First-principles data

1. 2H-aluminum nitride, Zr-vacancy pair (ZrAl–VAl), charge -1, spin 1/2, about C1 symmetry, nucleus: N with 4 Al at 1.89 to 1.90 Å, 2.89 Å from the atom with the most spin, the higher in isotropic coupling's size of 2 such: HSE isotropic ¹⁴N hfcc 4.37 MHz, ¹⁴N anisotropic hyperfine constant b (A∥ = a + 2b) 2.03 MHz, ¹⁴N NQCC -0.05 MHz, ∫(ρ↑ − ρ↓) dV over the atom's Voronoi cell 0.035 electrons, net s-electron spin within the atom's projector augmented-wave sphere 0.002 electrons, p-orbital spin population in the atom's PAW sphere 0.025 electrons